First-principles data

We ran DD-r²SCAN on interstitial C in monoclinic HfO2 (P21/c) (net spin 0 μB at charge 0 and 1 μB at charge -1, in a metastable form at charge 0) (remark: a lower electronic state was found; one charge is never the lowest (negative U); the host also self-traps holes; such values missed their lab check) and found that its vertical PL energy, valence band hole captured by the defect at q = -1 is 2.57 eV and its vertical photoionization energy for hole emission from charge state 0 is 5.64 eV.